Computed values

Calculations on a (010) film of Ca2PdAu (about 9 Å thick (on the ordered crystal's own axes), with Zn for the outermost Au) with DFT-HSE06 yield a calculated electronic band gap of 0.0 eV.

With HSEsol, we obtain for Zr4Rh3Co in Pm a calculated electronic band gap of 0.0 eV.

Calculations on germanium selenide (GeSe) in R-3m with DFT-HSE06 yield a calculated electronic band gap of 0.2 eV. In experiments on GeSe (orthorhombic, Pnma), the band gap is 1.16 eV.

Calculations on HgZnCdSSe2 in P1 with DD-RSH-CAM yield a calculated electronic band gap of 1.5 eV.

With DFT (LDA), we obtain for Sr3Nb2O8 in R-3m a calculated electronic band gap of 4.1 eV.

Calculations on Co2NiTe6 in P-31m with DFT-HSE06 yield a calculated electronic band gap of 0.0 eV.

Calculations on the (100) facet of Cs2TeCl4Br2 in I4/mmm (15.1 Å thick) with DFT-HSE06 yield a calculated electronic band gap of 3.2 eV.

With WC, we obtain for the (100) facet of Tl2HgSnTe4 in I-42m (4.2 Å thick) a calculated electronic band gap of 0.6 eV.

With DFT-HSE06, we obtain for the (001) facet of Sr2Sn in Pnma (20.0 Å thick) a calculated electronic band gap of 0.4 eV.

With DFT-PBEsol, we obtain for the (11-20) facet of Co3PdNi2 in P3m1 (7.6 Å thick) a calculated electronic band gap of 0.0 eV.

With HISS, we obtain for ordered In0.5Ga0.5P0.5As0.5 in Pmm2 a calculated electronic band gap of 1.5 eV.

With DFT-HSE06, we obtain for the (110) facet of MnFe2Ge in Fm-3m (4.0 Å thick) a calculated electronic band gap of 0.0 eV.

Calculations on LuInTeSe in Cm with DFT-HSE06 yield a calculated electronic band gap of 1.2 eV.

Calculations on ordered Hg0.5Zn0.5S0.5Se0.5 in Cm with CAM-B3LYP yield a calculated electronic band gap of 3.5 eV.

With HSE12, we obtain for a (010) film of LuYO4 (thickness ≈ 7 Å, indices referred to the ordered cell, La substituted for the outermost Lu) a calculated electronic band gap of 4.4 eV.

Calculations on Sr2Ni2As2N in P-1 with HISS yield a calculated electronic band gap of 0.0 eV.